DFT results

crystal & case & functional & remark & NQCC C_Q for Ga-71 [MHz] \\
\hline
reduced-density amorphous InGaZnO$_{4}$ (ρ = 5.53 g cm⁻³) & Ga atom (bonded to 4 O; 3.44 Å from the defect) at an O vacancy holding two H (charge 0; as two H on metals; the missing O was bonded to 2 In and 2 Zn; nearest metals In at 2.0 Å, Zn at 2.2 Å, In at 2.3 Å, Zn at 2.5 Å and Zn at 3.5 Å) & HSE06 on r²SCAN geometries & such values missed their lab check; a learned potential made the glass; the sign means little, as η is near 1 & 18.3 \\